compound  symmetry  theory  computed bandgap [eV]
MnGaSi  Imma  r2SCAN  0.00
ZrVSbO7  P21/c  r2SCAN+rVV10  3.41